DFT results

formula; system; theory; remark; result
amorphous SiO2 with a surface F density of 4.1 nm⁻²; reaction RuO4 → RuO4* (with its Ru=O added across a bond of the surface's Si, which opens), 1.45 nm² supercell, gas pressure 10 Pa; transition-state theory on rev-vdW-DF2//r2SCAN+rVV10; "this method missed its lab check on sticking probabilities; a higher saddle may lie on the way; an unconfirmed saddle; one patch of a glass that a learned potential made; the product can fall back, so it assumes a further step that takes 1 s; the product is barely a minimum; the slab has a lower form; with estimated vibrations"; "log10 of the net rate per site in s⁻¹, ignoring competing reactions (150 °C) -20.8; log10 of the net rate per site in s⁻¹, ignoring competing reactions (250 °C) -19.2; log10 of the net rate per site in s⁻¹, ignoring competing reactions (350 °C) -18.2; log10 of the net rate per site in s⁻¹, ignoring competing reactions (450 °C) -17.3"
an isolated pair of neutral C and Ir atoms; lowest electronic state found; scalar-relativistic r2SCAN; -; "energy of the next electron configuration found above the lowest (0.2 Å apart) 0.13 eV; energy of the next electron configuration found above the lowest (0.25 Å apart) 0.17 eV; energy of the next electron configuration found above the lowest (0.3 Å apart) 0.56 eV; energy of the next electron configuration found above the lowest (0.6 Å apart) 0.29 eV; energy of the next electron configuration found above the lowest (1.4 Å apart) 0.86 eV"
aqueous cleavage of the Hf-O bond of Hf(OH)3-OY(OH)2(H2O) (a cluster model of doped or mixed HfO2) by HCl; 1 M pre-complexed etchant, +3 explicit H2O, new metal-ligand bond forms first; r2SCAN-D4/SMD//B3LYP-D4; "this method missed its lab check; the change with temperature is unreliable; the metal has fewer neighbors than in many solids, so may react far more easily than its film; the metal may hold too few waters; ωB97M-V's barriers on metals are below measured ones; forms with a further bridge, which can be much lower, were left out"; log10 of the Eyring rate per bond in s⁻¹ (80 °C, 1 mol/L of preassociated etchant) 2.7
Si(100)-(2×1), with one Cl on each dimer atom, after replacing 1.7 Cl per nm² by F; removal of one surface atom as SiF(g), 1.18 nm² cell; r2SCAN+rVV10; "not checked against measurements; an upper bound"; removal energy (at the easiest site found, with any ligands taken from the surface) 6.18 eV